DFT results

Formula; System; Method; Remark; Result
borosilicate glass with an atomic ratio B:Si = 4:15 (modeled as Si30B8O72); one H2O molecule, at one supercell's bottleneck, with a closest H–O contact of 1.78 Å and its centre 2.09 Å from the nearest atom of the empty host; r2SCAN+rVV10; "not checked against measurements; the glass is a bond-switching model; what the saddle joins is unconfirmed; the barrier is only a lower bound for its path; a lower path may be missing"; "activation energy of permeability (peak of the lowest-barrier path across the glass, gas-phase reference) 0.12 eV; activation energy for diffusion, from the most stable site to the top of the easiest path through the glass 0.67 eV; ΔE_ZPE for the barrier to permeation 0.13 eV"
As2Se3 in the amorphous state; one H2 molecule, at one supercell's bottleneck, with a closest H–Se contact of 2.56 Å and its centre 1.98 Å from the nearest atom of the empty host; r2SCAN+rVV10; "not checked against measurements; a learned potential made the glass"; "activation energy of permeability (peak of the lowest-barrier path across the glass, gas-phase reference) 0.54 eV; activation energy for diffusion, from the most stable site to the top of the easiest path through the glass 0.59 eV; ΔE_ZPE for the barrier to permeation 0.10 eV"
normal-density amorphous SiO2 generated by bond switching; one Cl2 molecule, at one cell's bottleneck, in a ring of 7 Si and 7 O atoms, centred 1.94 Å from the nearest atom of the undisturbed glass, closest contact Cl to O 2.66 Å; r2SCAN on r2SCAN+rVV10 geometries; "not checked against measurements; the glass is a bond-switching model"; "activation energy of permeability (peak of the lowest-barrier path across the glass, gas-phase reference) 2.24 eV; activation energy for diffusion, from the most stable site to the top of the easiest path through the glass 2.43 eV"
amorphous TiO2; one H2O molecule, at one cell's bottleneck, in a ring of 7 Ti and 7 O atoms, centred 1.6 Å from the nearest atom of the undisturbed glass, closest contact H to O 1.48 Å; r2SCAN on r2SCAN+rVV10 geometries; "not checked against measurements; a learned potential made the glass; bonds of the glass change; for the intact gas, which may also react with the glass; a lower path may be missing"; "activation energy of permeability (peak of the lowest-barrier path across the glass, gas-phase reference) 1.81 eV; activation energy for diffusion, from the most stable site to the top of the easiest path through the glass 2.24 eV"
CaMgSi2O6 in the amorphous state; one H2O molecule, at one cell's bottleneck, in a ring of 3 Mg, 2 Si and 5 O atoms, centred 1.52 Å from the nearest atom of the undisturbed glass, closest contact H to O 1.54 Å; rev-vdW-DF2 on r2SCAN+rVV10 geometries; "not checked against measurements; a learned potential made the glass; bonds of the glass change; for the intact gas, which may also react with the glass; one of the path's saddles is unconfirmed, so the barrier may be too low; a lower path may be missing"; "activation energy of permeability (peak of the lowest-barrier path across the glass, gas-phase reference) 0.53 eV; activation energy for diffusion, from the most stable site to the top of the easiest path through the glass 1.72 eV"
porous low-k organosilicate glass (SiCOH) with two methyl groups per three Si atoms (simulated as Si27C18O45H54); one NO molecule, at one supercell's bottleneck, with a closest O–H contact of 2.99 Å and its centre 3.03 Å from the nearest atom of the empty host; rev-vdW-DF2 on r2SCAN+rVV10 geometries; "not checked against measurements; the glass is a bond-switching model; the search can miss sites where the gas takes an electron or reacts; a lower path may be missing; the top is approximate, as no saddle converged"; "activation energy of permeability (peak of the lowest-barrier path across the glass, gas-phase reference) -0.10 eV; activation energy for diffusion, from the most stable site to the top of the easiest path through the glass 0.13 eV"
ZrSiO4 in the amorphous state; one N2 molecule, at one supercell's bottleneck, with a closest N–O contact of 2.21 Å and its centre 1.91 Å from the nearest atom of the empty host; r2SCAN on r2SCAN+rVV10 geometries; "not checked against measurements; a learned potential made the glass; bonds of the glass change; what the saddle joins is unconfirmed; the barrier is only a lower bound for its path"; "activation energy of permeability (peak of the lowest-barrier path across the glass, gas-phase reference) 2.49 eV; activation energy for diffusion, from the most stable site to the top of the easiest path through the glass 1.99 eV"
TiSi2O6 in the amorphous state; one Ne atom, at one cell's bottleneck, in a ring of 3 Ti, 3 Si and 6 O atoms, centred 2.17 Å from the nearest atom of the undisturbed glass, closest contact Ne to O 2.45 Å; r2SCAN+rVV10; "not checked against measurements; a learned potential made the glass"; "activation energy of permeability (peak of the lowest-barrier path across the glass, gas-phase reference) 0.43 eV; activation energy for diffusion, from the most stable site to the top of the easiest path through the glass 0.58 eV; ΔE_ZPE for the barrier to permeation 0.03 eV"
Na2Si2O5 in the amorphous state; one He atom; r2SCAN+rVV10; "not checked against measurements; a learned potential made the glass; in some cells the top is approximate, as no saddle converged"; "median percolation barrier for permeation through 5 glass cells, each measured from the free gas 0.58 eV; permeation barrier including zero-point energy, from the gas phase to the top of the easiest path through the glass (median over 5 cells) 0.63 eV; activation energy for diffusion, from the most stable site to the top of the easiest path through the glass (median of 5 cells) 0.61 eV; ZPE-corrected diffusion barrier (highest point on the lowest-barrier path through the glass, relative to the most stable site, median of 5 cells) 0.64 eV"
GeS2 in the amorphous state; one HCl molecule; r2SCAN+rVV10; "not checked against measurements; a learned potential made the glass; for the intact gas, which may also react with the glass; may be too low, as a cell with no path isn't counted; in some cells the top is approximate, as no saddle converged"; "median percolation barrier for permeation through 4 glass cells, each measured from the free gas 0.36 eV; permeation barrier including zero-point energy, from the gas phase to the top of the easiest path through the glass (median over 4 cells) 0.41 eV; activation energy for diffusion, from the most stable site to the top of the easiest path through the glass (median of 4 cells) 0.77 eV; ZPE-corrected diffusion barrier (highest point on the lowest-barrier path through the glass, relative to the most stable site, median of 4 cells) 0.78 eV"
Ga2O3 in the amorphous state; one Ar atom, at one cell's bottleneck, in a ring of 5 Ga and 5 O atoms, centred 1.69 Å from the nearest atom of the undisturbed glass, closest contact Ar to O 2.38 Å; r2SCAN on r2SCAN+rVV10 geometries; "not checked against measurements; a learned potential made the glass; bonds of the glass change"; "activation energy of permeability (peak of the lowest-barrier path across the glass, gas-phase reference) 4.33 eV; activation energy for diffusion, from the most stable site to the top of the easiest path through the glass 3.17 eV"
amorphous Si40C44H60 (SiC:H, [H] = 42 at.%); one HCl molecule, at one cell's bottleneck, in a ring of 9 Si and 9 C atoms, centred 1.63 Å from the nearest atom of the undisturbed glass, closest contact H to H 1.46 Å; PBE0-D3(BJ) on r2SCAN+rVV10 geometries; "not checked against measurements; the glass is a bond-switching model; for the intact gas, which may also react with the glass"; "activation energy of permeability (peak of the lowest-barrier path across the glass, gas-phase reference) 1.99 eV; activation energy for diffusion, from the most stable site to the top of the easiest path through the glass 2.52 eV"
WO3 in the amorphous state; one Ar atom; PBE0-D3(BJ) on r2SCAN+rVV10 geometries; "not checked against measurements; a learned potential made the glass; its cells are open ones, with large voids; in some cells one of the path's saddles is unconfirmed, so the barrier may be too low, or a lower path may be missing, or the top is approximate, as no saddle converged"; median percolation barrier for permeation through 3 glass cells, each measured from the free gas -0.09 eV
hydrogenated amorphous silicon, with 10% H (modelled as H12Si108); one Xe atom, at one cell's bottleneck, in a ring of 12 Si atoms, centred 2.44 Å from the nearest atom of the undisturbed glass, closest contact Xe to Si 2.78 Å; r2SCAN+rVV10; "not checked against measurements; a learned potential made the glass; one of the path's saddles is unconfirmed, so the barrier may be too low; a lower path may be missing"; "activation energy of permeability (peak of the lowest-barrier path across the glass, gas-phase reference) 6.40 eV; activation energy for diffusion, from the most stable site to the top of the easiest path through the glass 6.59 eV; ΔE_ZPE for the barrier to permeation 0.02 eV"
amorphous Hf2Si2O5N2; one H2O molecule; r2SCAN+rVV10; "not checked against measurements; a learned potential made the glass; for the intact gas, which may also react with the glass; may be too low, as a cell with no path isn't counted; in some cells the gas reacts beyond the saddle, or a lower path may be missing"; "median percolation barrier for permeation through 4 glass cells, each measured from the free gas 1.76 eV; permeation barrier including zero-point energy, from the gas phase to the top of the easiest path through the glass (median over 4 cells) 1.90 eV; activation energy for diffusion, from the most stable site to the top of the easiest path through the glass (median of 4 cells) 2.89 eV; ZPE-corrected diffusion barrier (highest point on the lowest-barrier path through the glass, relative to the most stable site, median of 4 cells) 2.92 eV"
GeO2 in the amorphous state; one HF molecule; PBE0-D3(BJ) on r2SCAN+rVV10 geometries; "not checked against measurements; a learned potential made the glass; in some cells a lower path may be missing, or the gas reacts beyond the saddle, or one of the path's saddles is unconfirmed, so the barrier may be too low"; "median percolation barrier for permeation through 5 glass cells, each measured from the free gas -0.03 eV; activation energy for diffusion, from the most stable site to the top of the easiest path through the glass (median of 5 cells) 0.58 eV"